Calculated properties

We ran r2SCAN+rVV10 on Ba3IrN3 (space group P63/m) and found that its ΔH_f is -0.67 eV/atom.

We ran r²SCAN on CaPdIn2 (space group Cmcm) and found that its Drude plasma frequency calculated with r2SCAN is 4.87 eV, its electrical resistivity of a square nanowire 8 nm wide at 300 K (r2SCAN) is 25.5 μΩ-cm, its Ziman resistivity ρ_e-ph at T = 77 K (r²SCAN) is 3.14 μΩ-cm, its electron transport lifetime τ_tr at 300 K (Drude model, r2SCAN) is 13.1 fs, its phonon-limited temperature coefficient of resistivity α (r2SCAN, 300 K) is 0.347 % per K and its r2SCAN electrical resistivity anisotropy ratio (max/min) is 1.80.

When ordered CuTe0.25S0.75 (space group Pmn21) is calculated with r²SCAN, the ΔH_f is -0.21 eV/atom.

We ran r2SCAN+rVV10 on In5GeSb3Te (space group P1) and found that its shear modulus μ is 22 GPa and its elastic modulus is 56 GPa.

We ran r2SCAN, for the best-conducting or the mean polarisation on Tm3Ni2Ga9 (space group Immm) (remark: above a zero of ε1 at 1.17 eV that is too damped to count) and found that its lowest plasmon energy for the most conductive or the average polarisation is 14.72 eV.

We ran r²SCAN on Sc3InS6 (space group R3) and found that its volume is 21.5 Å^3/atom.

We ran Boltzmann equation in the hybrid HSE06 on CdRuO4 (space group P2/c) (temperature: 300) (remark: without scattering by spins) and found that its orientationally averaged κ_ph at T = 300 K from the BTE with HSE06 force constants is 2.87 W/mK, its lowest directional lattice thermal conductivity at 300 K from the Boltzmann transport equation with HSE06 is 1.68 W/mK and its κ_L anisotropy (max/min) at 300 K from the HSE06 phonon BTE is 2.57.

We ran Boltzmann equation in the hybrid HSE06 on HfV2O6 (space group Pbcn) (temperature: 300) (remark: without scattering by spins) and found that its orientation-averaged phonon thermal conductivity at 300 K calculated with the HSE06 hybrid functional is 3.14 W/mK, its lowest directional lattice thermal conductivity at 300 K from the Boltzmann transport equation with HSE06 is 2.85 W/mK and its κ_L anisotropy (max/min) at 300 K from the HSE06 phonon BTE is 1.26.